[r2SCAN+rVV10] monoclinic Hf0.75Zr0.25O2, space group P21/c, with Si substituted on 6.25% of the cation sublattice, zero stress, one Hf23Zr7Si2O64 special quasirandom structure (SQS): effective coordination number of O = 3.1, mean bond length of O = 2.074 Å
[r2SCAN+rVV10] polar orthorhombic (Pca21) Hf0.5Zr0.5O2 with Sr on 3.12% of the cation sites and compensating vacancies on 1.56% of the O sites, clamped to the polar phase's (001) plane at +3% biaxial strain, in its own lowest orientation, one quasi-random Zr16Hf15SrO63 cell: effective coordination number of O = 3.2, mean bond length of O = 2.145 Å
[r2SCAN+rVV10] polar orthorhombic (Pca21) ZrO2 with Ba on 3.12% of the cation sites and Mo on 3.12% of the cation sites, stress-free, one quasi-random Zr30BaMoO64 cell: effective coordination number of O = 3.2, mean bond length of O = 2.134 Å
[r2SCAN+rVV10] antipolar orthorhombic (Pbca) Hf0.5Zr0.5O2 with Ce on 6.25% of the cation sites, clamped to the polar phase's (001) plane at +3% biaxial strain, in its own lowest orientation, one quasi-random Hf15Zr15Ce2O64 cell: effective coordination number of O = 3.4, mean bond length of O = 2.168 Å
[r2SCAN+rVV10] rock salt Al0.67Sc0.33N with C on 2.08% of the anion sites and O on 2.08% of the anion sites, zero stress, one Al32Sc16CN46O special quasirandom structure (SQS): effective coordination number of O = 5.1, mean bond length of O = 2.129 Å, effective coordination number of C = 5.8, mean bond length of C = 2.091 Å
[r2SCAN+rVV10] antipolar orthorhombic (Pbca) ZrO2 with Y on 6.25% of the cation sites and Nb on 6.25% of the cation sites, clamped to the polar phase's (001) plane at +2% biaxial strain, in its own lowest orientation, one quasi-random Zr28Y2Nb2O64 cell: effective coordination number of O = 3.4, mean bond length of O = 2.156 Å